First-principles data

Si dangling bond with three C neighbors and an added H atom near the 4H-SiC(1-100)/SiO2 interface, 0.4 Å on the 4H-SiC side of interface 2; hybrid DFT (HSE06) (remark: one site in one model; shallow levels aren't counted; a lower structure may be missing; the defect moves or rebonds away from this site); stable charge with the Fermi level at the VBM of 4H-SiC: 1 e; stable charge with the Fermi level at the CBM of 4H-SiC: 0.00 e
Si DB backed by three C atoms near the 4H-SiC(0001)/Al2O3 interface, 0.9 Å into the 4H-SiC from its (0001) silicon-face interface with Al2O3 (interface 1); hybrid DFT (HSE06) (remark: one site in one model; shallow levels aren't counted); stable charge with the Fermi level at the VBM of 4H-SiC: 1 e; stable charge with the Fermi level at the CBM of 4H-SiC: -1 e